KAuTe2 (space group P4/mbm), (100) surface, 12.1 Å film by DFT-LDA (remark: doubtful: it includes the strain energy of another functional's geometry) → surface energy 0.22 J/m2
La2CrO6 (space group C2/c), (001) surface, 12.0 Å film by BEEF-vdW (remark: doubtful: it includes the strain energy of another functional's geometry) → surface energy 0.64 J/m2
FeSc2Si2 (space group C2/m), (010) slab, 3.9 Å film by r²SCAN → surface energy 2.12 J/m2
double perovskite La2O6TiZn, (010) slab, 8.4 Å film by r²SCAN → surface energy 1.16 J/m2
Cd3PbSe2Te2 (space group Amm2), (010) slab, 5.0 Å film by r²SCAN → surface energy 0.34 J/m2
CaGaZn3 (space group I4mm), (100) slab, 4.2 Å film by HSE (remark: doubtful: it includes the strain energy of another functional's geometry) → surface energy 0.94 J/m2
Ir3Mn (space group Pm-3m), (111) slab, 8.7 Å film by BEEF-vdW (remark: doubtful: it includes the strain energy of another functional's geometry) → surface energy 2.31 J/m2
Fe8Ga (space group I4/mmm), (110) surface, 6.0 Å film by GGA-PBEsol → surface energy 3.05 J/m2
Ag2Ca2Ge2La (space group R-3m), (11-20) slab, 11.4 Å film by vdW-DF3-opt2 (remark: doubtful: it includes the strain energy of another functional's geometry) → surface energy 1.02 J/m2
MoW2 (space group I4/mmm), (101) slab, 11.9 Å film by GGA-PBEsol → surface energy 3.94 J/m2
In2Mg6Zn (space group P-62m), (10-10) slab, 21.0 Å film by r²SCAN+rVV10 → surface energy 0.79 J/m2
Y2Ir3Ga (space group P63/mmc), (10-10) surface, 4.7 Å film by GGA-PBEsol → surface energy 2.03 J/m2
SiTi2 (space group I4/mcm), (100) slab, 15.2 Å film by HSE12s (remark: doubtful: it includes the strain energy of another functional's geometry) → surface energy 3.01 J/m2
Al3As2P (space group C2), (100) slab, 5.9 Å film by MACE-MPA-0 (machine-learned potential) → surface energy 0.73 J/m2
C4Mo2NbTi (space group C2/m), (010) slab, 7.7 Å film by HSE (remark: doubtful: it includes the strain energy of another functional's geometry) → surface energy 3.26 J/m2
LiTl2TiCl6 (space group P-3m1), (10-10) surface, 17.8 Å film by PET-OMat-S (machine-learned potential) → surface energy 0.05 J/m2
CCrMo (space group P3m1), (11-20) slab, 7.3 Å film by r²SCAN → surface energy 3.14 J/m2
Co6Pd (space group R-3m), (11-20) slab, 5.0 Å film by MEAM (force field) → surface energy 2.11 J/m2
Rb2AgNbSe4 (space group Fddd), (100) surface, 6.0 Å film by SCAN+rVV10 (remark: doubtful: it includes the strain energy of another functional's geometry) → surface energy 0.94 J/m2
PSU (space group P4/nmm), (100) slab, 7.4 Å film by LDA+SOC (remark: doubtful: it includes the strain energy of another functional's geometry) → surface energy 1.55 J/m2
CoMoRu2 (space group P-6m2), (11-20) slab, 5.4 Å film by WC (remark: doubtful: it includes the strain energy of another functional's geometry) → surface energy 3.18 J/m2
Au2CuSn3 (space group C2/m), (100) slab, 19.5 Å film by PET-OMAD-S (machine-learned potential) → surface energy 0.89 J/m2
Cu5Pt6Sb (space group Immm), (001) slab, 17.8 Å film by r²SCAN+SOC (remark: doubtful: it includes the strain energy of another functional's geometry) → surface energy 2.08 J/m2
Cu3Ge (space group P6_3/mmc), (0001) slab, 12.5 Å film by GGA-PBEsol → surface energy 1.13 J/m2